formula	system	theory	remark	result
[Fe(NH3)2(H2O)4]^2+ + NH3 <=> [Fe(NH3)3(H2O)3]^2+ + H2O (aqueous)	-	PBE0-D3(BJ)/SMD//B3LYP-D4 with 12 explicit outer waters	the same calculation in ωB97M-V/SMD missed its lab check; the method's mean absolute error on like measurements is 2.2 log units	log K for binding at 25 °C 3.5
Co(CH2N5)(H2O)5+ + CH2N5- = Co(CH2N5)2(H2O)4 + H2O (aqueous)	ligand, in any protonation state: 5-aminotetrazolate	ωB97M-V/SMD//B3LYP-D4 with no outer waters	this method missed its lab check; the method's mean absolute error on like measurements is 8.1 log units	log K for binding at 25 °C 4.5; standard reaction Gibbs energy at 25 °C -25.5 kJ/mol
[VO(H2O)5]^2+ + NH3 <=> [VO(NH3)(H2O)4]^2+ + H2O (aqueous)	-	ωB97M-V/SMD//B3LYP-D4 with no outer waters	this method missed its lab check; the method's mean absolute error on like measurements is 8.1 log units	log K for binding at 25 °C 6.5; standard reaction Gibbs energy at 25 °C -37.0 kJ/mol
C2H2N3⁻ binding to [Co(H2O)6]³⁺ in water (giving [Co(C2H3N3)(OH)(H2O)4]²⁺ + H2O)	ligand, in any protonation state: 1,2,4-triazole	r²SCAN-D4/SMD//B3LYP-D4 with 12 explicit outer waters	the same calculation in ωB97M-V/SMD missed its lab check; the method's mean absolute error on like measurements is 1.9 log units	log K for binding at 25 °C 13.6
reaction [In(C2H3O2)(H2O)5]²⁺ + C2H3O2⁻ ⇌ [In(C2H3O2)2(H2O)4]⁺ + H2O in aqueous solution	ligand, in any protonation state: acetate	ωB97M-V/SMD//B3LYP-D4 with no outer waters	this method missed its lab check; the method's mean absolute error on like measurements is 8.1 log units	log K for binding at 25 °C 10.1; standard reaction Gibbs energy at 25 °C -57.4 kJ/mol
CH3S⁻ binding to [Ru(H2O)6]³⁺ in water (giving [Ru(CH3S)(H2O)5]²⁺ + H2O)	ligand, in any protonation state: methanethiolate	r²SCAN-D4/SMD//B3LYP-D4 with 12 explicit outer waters	the same calculation in ωB97M-V/SMD missed its lab check; the method's mean absolute error on like measurements is 1.9 log units; a structure keeps a stray imaginary mode	log K for binding at 25 °C 18.2
C2H4NO2⁻ binding to [Cr(H2O)6]³⁺ in water to give [Cr(C2H4NO2)(H2O)4]²⁺ with release of 2 H2O	ligand, in any protonation state: glycinate	LC-ωPBE-D3(BJ)/SMD//B3LYP-D4 with no outer waters	the same calculation in ωB97M-V/SMD missed its lab check; the method's mean absolute error on like measurements is 8.8 log units	log K for binding at 25 °C 24.8
reaction [Cu(H2O)6]²⁺ + C3H2O4²⁻ ⇌ [Cu(C3H2O4)(H2O)3] + 3 H2O in aqueous solution	ligand, in any protonation state: malonate	r²SCAN-D4/SMD//B3LYP-D4 with 12 explicit outer waters	the same calculation in ωB97M-V/SMD missed its lab check; the method's mean absolute error on like measurements is 1.9 log units	log K for binding at 25 °C 11.0
uptake of dissolved C3H4N2 by the aqueous [Cu(H2O)4]⁺ cation to form [Cu(C3H4N2)(H2O)3]⁺ with loss of one H2O	ligand, in any protonation state: pyrazole	LC-ωPBE-D3(BJ)/SMD//B3LYP-D4 with no outer waters	the same calculation in ωB97M-V/SMD missed its lab check; the method's mean absolute error on like measurements is 8.8 log units	log K for binding at 25 °C 6.0
solution-phase equilibrium C3H4N2 + [Cu(H2O)6]²⁺ ⇌ [Cu(C3H4N2)(H2O)4]²⁺ + 2 H2O (solvent: water)	ligand, in any protonation state: imidazole	r²SCAN-D4/SMD//B3LYP-D4 with no outer waters	the same calculation in ωB97M-V/SMD missed its lab check; the method's mean absolute error on like measurements is 8.8 log units	log K for binding at 25 °C 6.1
the aqueous equilibrium [Au(H2O)2]⁺ + C2H3N3 ⇌ [Au(C2H3N3)(H2O)]⁺ + H2O	ligand, in any protonation state: 1,2,4-triazole	PBE0-D3(BJ)/SMD//B3LYP-D4 with 12 explicit outer waters	the same calculation in ωB97M-V/SMD missed its lab check; the method's mean absolute error on like measurements is 2.2 log units	log K for binding at 25 °C 8.0
[In(H2O)6]³⁺(aq) + C2H3N(aq) ⇌ [In(C2H3N)(H2O)5]³⁺(aq) + H2O	ligand, in any protonation state: acetonitrile	r²SCAN-D4/SMD//B3LYP-D4 with no outer waters	the same calculation in ωB97M-V/SMD missed its lab check; the method's mean absolute error on like measurements is 8.8 log units	log K for binding at 25 °C -1.3